formula  space group  method  result
Au2PdMg3Sc3  P-62m, #189  r2SCAN  Mg–Pd nearest-neighbor distance 2.65 Å; Mg–Au nearest-neighbor distance 2.79 Å; Sc–Au nearest-neighbor distance 2.93 Å
CdLiKO2  C2/m, #12  r2SCAN  splitting of the top two valence bands 0.11 eV
La2Zn3  Fdd2  r2SCAN  DOS at E_F 0.98 per eV per atom
half-Heusler RhUSb  -  r2SCAN  DOS at E_F 0.23 per eV per atom